According to HSE, the (10-10) surface of Zr2V3Pt (P63/mmc) (8.8 Å film) has a density of states within about 0.2 eV of the Fermi energy of 0.723 states/eV per atom.
According to GGA-PBEsol, a thin (110)-oriented layer of Ca3Mg2Al (approximately 11 Å thick, with Sr on the outermost Ca sites) has a density of states within about 0.2 eV of the Fermi energy of 0.838 states/eV per atom.